HSE06 gives MgZn4Te5 in P3m1 a static k value of 9.4.